First-principles data

1. V$_{3}$SiC(110) in Cmcm, thickness t = 11.5 Å: DFT (PBEsol) average DOS within approximately ±0.2 eV of the Fermi level 0.720 states/eV per atom